Computed values

Co3Zn (P63/mmc) by DFT (r2SCAN) → formation energy 0.05 eV per atom
TbBi2O4Br (P4/mmm) by r2SCAN+rVV10 → formation energy -2.24 eV per atom
LuBiO2Se (Cmcm) by r2SCAN+rVV10 → formation energy -2.20 eV per atom
Na3Zn2SbO6 (C2/m) by DFT (r2SCAN) → formation energy -1.78 eV per atom